Simulation summary

When CsTh3Sb4 in R-3m is calculated with r²SCAN, the formation energy is -1.00 eV/atom.
We ran r²SCAN on Ca3Pd13Sb2 in P4/mmm and found that its formation energy is -0.54 eV/atom.